Simulation summary

amorphous indium zinc oxide with an atomic In:Zn ratio of 1:2, O atom (bonded to 1 In and 3 Zn; 3.70 Å from the defect) at interstitial H (charge -1; as a hydroxyl; nearest metals Zn at 2.5 Å, Zn at 2.7 Å, In at 2.8 Å, Zn at 2.8 Å and In at 3.1 Å) / r2SCAN (remark: not checked against measurements; a learned potential made the glass; it may ionize in a larger cell; metals trap two of the electrons, and in HSE06 such forms are almost never as stable as charge +1; includes a lasting rearrangement of the glass; without the cell's charged background, about 0.2 eV higher per unit of positive charge; with the core hole its sign may differ) / O 1s binding energy shift in the initial-state approximation, relative to the O mean in the pristine film 0.43 eV / initial-state oxygen 1s core-electron binding energy minus that of the same atom without the defect 0.06 eV